{"compound": "cubic diamond (carbon)", "system": "B substitutional complexed with a Be substitutional, charge 0, spin 1/2, about Cs symmetry, nucleus: C with 3 C at 1.50 to 1.52 Å and 1 Be at 1.68 Å, with the most spin", "method": "HSE06 hybrid DFT", "remark": "probably depends on the cell's size", "¹³C hyperfine tensor eigenvalue with the smallest absolute value [MHz]": 14.0, "¹³C hyperfine tensor eigenvalue with the second-largest absolute value [MHz]": 14.2, "largest-magnitude principal component of the carbon-13 HFC tensor [MHz]": 107, "part of the ¹³C hyperfine constant a_iso due to core-electron spin polarization [MHz]": -35.3}
{"compound": "4H-silicon carbide", "system": "Ga dopant on a Si site complexed with a Mg dopant on a Si site, 4H polytype, charge -1, spin 1, on the hexagonal site of Si and the quasi-cubic site of Si, about C1 symmetry, nucleus: C with 3 Si at 1.85 to 1.87 Å and 1 Mg at 2.16 Å, 3.53 Å from the atom with the most spin", "method": "HSE06 hybrid DFT", "remark": "the ground state is unsure", "¹³C hyperfine tensor eigenvalue with the smallest absolute value [MHz]": -2.56, "¹³C hyperfine tensor eigenvalue with the second-largest absolute value [MHz]": -3.17, "largest-magnitude principal component of the carbon-13 HFC tensor [MHz]": 71.7, "part of the ¹³C hyperfine constant a_iso due to core-electron spin polarization [MHz]": -28.8}